1. Li4TiO4 [Fmm2]: r2SCANh theoretical Eg 6.3 eV
2. rocksalt LaP: hybrid DFT (HSE06) theoretical Eg 0.1 eV
3. monoclinic TiCo2O5 [Cc]: r2SCAN+rVV10 theoretical Eg 1.2 eV
4. orthorhombic Fe2MnAs [Cmcm]: DFT (r2SCAN) theoretical Eg 0.0 eV